Calculated properties

| crystal | space group | system | functional | me* [m₀] |
|---|---|---|---|---|
| MgCdHfGeO6 | R3 | - | mBJ | 0.42 |
| monoclinic Si2GeN4 | P21/m, monoclinic | +3.6% [100]/[010] shear strain | GFN1-xTB (tight binding) | 0.96 |
| monoclinic SiGe5N8 | Pm, monoclinic | +1.5% [010]/[001] shear strain | DFT-PBEsol | 0.29 |
| cubic HfOS | P213, cubic | (001) biaxial strain, ε∥ = +1.5%, ε⊥ = 0 | DFT-PBEsol | 0.91 |
| orthorhombic Al3PN2 | Cmc21, orthorhombic | - | PW91 | 0.38 |
| trigonal InGa2P3 | P3m1, trigonal | (0001) biaxial strain, ε∥ = -2.25%, ε⊥ = 0 | GLLB-SC | 0.35 |
| hexagonal AlGaIn2S6 | P-6m2, hexagonal | - | revPBE+D3(BJ) | 0.09 |
| chalcopyrite AlCuTe2 | - | - | DFT-PBEsol | 0.10 |
| monoclinic Ge3SiO8 | C2, monoclinic | ε_biax = +2% in the (001) plane | DFT-PBEsol | 0.52 |
| CuAu-ordered Ga2PAs | - | ε_biax = +0.8% in the (001) plane | PBE+D3 | 0.05 |
| rhombohedral MgSiN2 | R3m, rhombohedral | - | DFT (LDA) | 0.40 |
| Na2GeO3 | Cmc21 | at 5 GPa | DFT (r2SCAN) | 0.44 |